[DFT-PBEsol] rhombohedral Ti6TlB11 (R-3m): Wulff-averaged surface energy = 0.85 J/m², fractional area of the dominant set of symmetry-equivalent faces on the Wulff polyhedron = 84 %, equilibrium morphology flatness = 10.72, elongation of the equilibrium crystal habit = 1
[DFT-r2SCAN] monoclinic Hf12Si13 (P2/m): Wulff-averaged surface energy = 1.25 J/m², fractional area of the dominant set of symmetry-equivalent faces on the Wulff polyhedron = 47 %, equilibrium morphology flatness = 1.8, elongation of the equilibrium crystal habit = 1.04, Wulff shape sphericity Ψ = 0.80, ΔEf (5 nm particle) = -0.580 eV/atom
[r2SCAN+rVV10] Rb3AsSe3 (P213): Wulff-averaged surface energy = 0.28 J/m², equilibrium morphology flatness = 1, elongation of the equilibrium crystal habit = 1, Wulff shape sphericity Ψ = 0.96, ΔEf (5 nm particle) = -0.988 eV/atom
[DFT-r2SCAN] orthorhombic AgTaO3 (Pnma) (remark: with most of the surface rearranged): Wulff-averaged surface energy = 0.97 J/m², fractional area of the dominant set of symmetry-equivalent faces on the Wulff polyhedron = 26 %, equilibrium morphology flatness = 1.11, elongation of the equilibrium crystal habit = 1.04, Wulff shape sphericity Ψ = 0.95, ΔEf (5 nm particle) = -2.138 eV/atom
[r2SCAN+rVV10] tetragonal NaHf4Cu2Si4As2Te2Cl (I4/mmm): Wulff-averaged surface energy = 0.42 J/m², fractional area of the dominant set of symmetry-equivalent faces on the Wulff polyhedron = 79 %, equilibrium morphology flatness = 7.46, elongation of the equilibrium crystal habit = 1, Wulff shape sphericity Ψ = 0.52, ΔEf (5 nm particle) = -0.735 eV/atom
[DFT-r2SCAN] Ta2Nb3Ni17TlSb2 (P4/mmm): Wulff-averaged surface energy = 0.65 J/m², fractional area of the dominant set of symmetry-equivalent faces on the Wulff polyhedron = 79 %, equilibrium morphology flatness = 6.88, elongation of the equilibrium crystal habit = 1, Wulff shape sphericity Ψ = 0.53, ΔEf (5 nm particle) = -0.124 eV/atom
[DFT-r2SCAN] tetragonal Sc3Rh4Hg2H (I4/mmm), face: (0 0 1): Wulff-averaged surface energy = 0.75 J/m², fractional area of the dominant set of symmetry-equivalent faces on the Wulff polyhedron = 59 %, equilibrium morphology flatness = 3.15, elongation of the equilibrium crystal habit = 1, Wulff shape sphericity Ψ = 0.73, ΔEf (5 nm particle) = -0.531 eV/atom
[DFT-r2SCAN] cubic La4IrCd6Sn6 (Im-3m), face: (1 0 0): Wulff-averaged surface energy = 0.84 J/m², fractional area of the dominant set of symmetry-equivalent faces on the Wulff polyhedron = 40 %, equilibrium morphology flatness = 1, elongation of the equilibrium crystal habit = 1, Wulff shape sphericity Ψ = 0.96, ΔEf (5 nm particle) = -0.374 eV/atom